Computed values

* O adsorbed on monolayer Ti on V/Hf(0001) under -7.5% strain: the mean of r²SCAN and BEEF-vdW (remark: a layer is far from its own lattice) ΔE_ads(O, θ = 1/4 ML) -6.23 eV, ΔE_swap of the top two layers with O adsorbed 0.38 eV atom⁻¹
* chemisorbed O on 1 ML Re/Pt(111): the mean of r²SCAN and BEEF-vdW ΔE_ads(O, θ = 1/4 ML) -3.56 eV, differential E_ad of O (θ from 1/4 to 1/2 ML) -3.36 eV, ΔE_swap of the top two layers with O adsorbed 0.56 eV atom⁻¹
* oxygen adlayer on Pd(111): the mean of r²SCAN and BEEF-vdW ΔE_ads(O, θ = 1/4 ML) -1.40 eV, differential E_ad of O (θ from 1/4 to 1/2 ML) -0.63 eV, ΔE_ads(O, 1/2 → 1 ML) 0.65 eV, ΔWF at 1/4 ML coverage 0.55 eV, O–surface stretching frequency at 1/4 ML 450 cm-1, ΔE_swap of the top two layers with O adsorbed 0.00 eV atom⁻¹
* O on Re(0001) under +3% strain: r²SCAN (VASP, four layers) ΔE_ads(O, θ = 1/4 ML) -3.94 eV